{"formula": "BaLa2PdPt2", "sg": "Pnma", "xc": "r²SCAN+rVV10", "ΔHf [eV atom⁻¹]": -0.97}
{"formula": "barium osmium phosphide BaOs2P2", "sg": "I4/mmm", "xc": "DFT (r2SCAN)", "ΔHf [eV atom⁻¹]": -0.81}